Computed values

According to DFT (r2SCAN), TiPdCu (space group I4mm) (remark: metallic, and in good metals electrons carry most of the heat) has a bulk modulus divided by modulus of rigidity of 3.05, a speed of longitudinal sound waves of 5.38 km/s, a sound velocity v$_T$ (shear mode) of 2.57 km/s, an average elastic wave velocity v$_m$ of 2.89 km/s, a Debye temp. of 355 K and a κ$_{ph}$,min of 1.0 W m⁻¹ K⁻¹.
According to r2SCAN+U, V$_6$O$_{11}$F (space group P1) has a splitting between the top valence band and the next same-spin band of 0.40 eV.
At the DFT (r2SCAN) level, Hf6InSb2 (space group P-62m) shows an average Bader volume of Hf of 18.6 Å3, an average Bader volume of In of 25.7 Å3 and an average Bader volume of Sb of 30.5 Å3.
At the r2SCAN+U level, Li2VBr4 (space group Cmmm) shows an average vanadium spin moment with its induced spin polarisation included of 3 μB.
At the DFT (r2SCAN) level, Ca$_2$IrCuAl$_4$ (space group Amm2) shows a width of the energy range where the principal components of Re ε differ in sign of 0.00 eV and a mean imaginary part of the interband dielectric function from 800 to 2500 nm of 38.
According to DFT (r2SCAN), SrLa2Rh2 (space group C2/m) has a mean imaginary part of the interband dielectric function from 800 to 2500 nm of 25.
According to DFT (r2SCAN), Cu$_2$Au (space group I4/mmm) has a Fermi-level density of states of 0.28 per eV per atom.
At the DFT (r2SCAN) level, La$_2$Ir$_4$GeP$_3$ (space group P-4m2) shows a principal component of the electric field gradient at the lanthanum site of -3.60 ×10²¹ V/m², a La quadrupolar asymmetry parameter η$_Q$ of 0.77, a magnitude of the La quadrupole coupling constant of 17.9 MHz, a highest nuclear quadrupole resonance frequency of lanthanum of 3.60 MHz, a principal component of the electric field gradient at the germanium site of -8.24 ×10²¹ V/m² and a Ge quadrupolar asymmetry parameter η$_Q$ of 0.00.
At the DFT (r2SCAN) level, Y3RhAu (space group P-1) shows an average Bader volume of Y of 18.8 Å3, an average Bader volume of Rh of 32.8 Å3 and an average Bader volume of Au of 36.7 Å3.
At the DFT (r2SCAN) level, Y2HfInN (space group P4/mmm) shows a total magnetic moment per atom of 0.16 μB per atom.
According to DFT (r2SCAN), Hf$_3$Pd$_2$Si$_4$ (space group C2/m) has a volume-specific absorption cross-section σ$_{abs}$/V of a small sphere in H₂O (400–700 nm) of 14 μm²/μm³ and a volume-specific absorption cross-section σ$_{abs}$/V of a small sphere in H₂O (700–1350 nm) of 4.9 μm²/μm³.
According to DFT (r2SCAN), Co$_3$GaGe$_2$ (space group P6/mmm) has a Re ε$_r$ at 633 nm wavelength of 0.35 and an imaginary part of the dielectric constant at a wavelength of 633 nm of 15.
According to DFT (r2SCAN), MnAlCr$_2$Se$_6$ (space group R3) has a Drude plasma energy ħΩ_p of 0.73 eV, a Fermi velocity v$_F$ (rms) of 1.20 ×10⁵ m/s, a λ × ρ$_0$ of 124 ×10⁻¹⁶ Ω m², a minimum plasma frequency of 0.65 eV, a largest principal plasma frequency of 0.76 eV and a best-axis ρλ of 114 ×10⁻¹⁶ Ω m².
At the DFT (r2SCAN) level, La$_2$Ni$_3$PtSb$_4$ (space group P-4m2) shows an interband imaginary permittivity ε″ at 3 eV of 12 and an interband imaginary permittivity ε″ at 5 eV of 8.3.
At the hybrid DFT (HSE06) level, PbMnNpO$_5$ (space group P-1) shows a calculated VBM–CBM gap of 2.51 eV.
At the DFT (r2SCAN) level, Y$_2$RhSn (space group P4/mmm) shows a volume-specific absorption cross-section σ$_{abs}$/V of a small sphere in H₂O (400–700 nm) of 16 μm²/μm³ and a volume-specific absorption cross-section σ$_{abs}$/V of a small sphere in H₂O (700–1350 nm) of 5.1 μm²/μm³.
At the r2SCAN+U level, CsAlVF$_6$ (space group Imma) shows a spin splitting between the valence band edges of 5.32 eV and a width of the fully spin-polarized energy window above the CBM of 0.23 eV.
According to hybrid DFT (HSE06), Na$_2$HgOCl$_2$ (space group Cmcm) has a calculated VBM–CBM gap of 4.56 eV.
According to DFT (r2SCAN), Sr$_4$InBi (space group Pmmn) has an average Bader volume of Sr of 24.5 Å3, an average Bader volume of In of 63.6 Å3 and an average Bader volume of Bi of 64.1 Å3.
At the DFT (r2SCAN) level, TlIn$_3$S$_5$ (space group C2/m) shows an average Bader volume of Tl of 33.2 Å3, an average Bader volume of In of 15.6 Å3 and an average Bader volume of S of 27.7 Å3.
According to DFT (r2SCAN), YCuP2 (space group Fmm2) has an average partial charge on yttrium by Bader partitioning of 1.79 e, an average partial charge on copper by Bader partitioning of 0.18 e and an average partial charge on phosphorus by Bader partitioning of -0.98 e.
According to r2SCAN+rVV10, C$_6$H$_4$BaN$_2$O$_5$ (space group P-1) has a nearest-neighbour C–H distance of 1.08 angstrom, a nearest-neighbour O–N distance of 1.25 angstrom, a nearest-neighbour C–O distance of 1.26 angstrom, a nearest-neighbour C–N distance of 1.34 angstrom, a first-neighbor distance r(C–C) of 1.39 angstrom and a nearest-neighbour Ba–O distance of 2.67 angstrom.
According to DFT (r2SCAN), TaMnGe (space group Pnma) has a Drude plasma energy ħΩ_p of 2.31 eV, a Fermi velocity v$_F$ (rms) of 3.07 ×10⁵ m/s, a λ × ρ$_0$ of 30.6 ×10⁻¹⁶ Ω m², a minimum plasma frequency of 2.19 eV, a largest principal plasma frequency of 2.49 eV and a best-axis ρλ of 26.3 ×10⁻¹⁶ Ω m².
At the r2SCAN+U level, CoPtO4 (space group Fdd2) shows a volume dependence of the magnetic moment, ∂ln m/∂ln V of 2.76 and a bulk modulus of 192 GPa.